Calculated properties

- a single Os adatom at a B step (with a triangular microfacet) of Os(0001): PBEsol (remark: the same calculation in r2SCAN+rVV10 missed its lab check on metal adatoms) adsorption energy at the step's foot, from the free atom (negative if bound) -8.173 eV
- single Cr adatom at a square-microfacet (A-type) step on the Al(111) surface: r2SCAN+rVV10 (remark: this method missed its lab check on metal adatoms) adsorption energy at the step's foot, from the free atom (negative if bound) -2.993 eV